BiMn6O8(PO4) (space group F-43m)
functional: r²SCAN+U
site moments (Mn): 3.73 μB

La6ZnSn2 (space group P-62m)
functional: r2SCAN
site moments (Zn): -0.06 μB
site moments (Sn): -0.05 μB